{"formula": "wurtzite-phase AlN(0001) capacitor with NbO₂-terminated SrNbO₃(001) top and bottom electrodes shorted together", "case": "ferroelectric thickness 8 cation layers, mismatch strain applied to the cubic perovskite SrNbO₃, abrupt junctions, one domain", "xc": "r²SCAN+rVV10", "remark": "this method missed its lab check; the electrode is strained by up to 5.7%; an electrode reconstructed; includes any change in the interface's bonding", "change in electron Schottky barrier height on polarization reversal (P away from minus toward the electrode) [eV]": 0.40, "n-type SBH difference between polarization states (away from minus toward the electrode, scaled to large film thickness) [eV]": 0.41, "effective screening length λ [Å]": 0.013}